DFT results

- diamond-cubic Ge (space group Fd-3m), Al on Ge's site next to S on Ge's site, net spin 1 μB at charge 0 and 0 μB at charge -1: DFT-r2SCAN (remark: it has rearranged away from the named sites; one charge would lose its carrier to a band; depends on the cell's size; one vibration describes it poorly; such values missed their lab check) ħΩ (charge 0, 0/-1 configuration coordinate) 15 meV, ħΩ (charge -1, 0/-1 configuration coordinate) 13 meV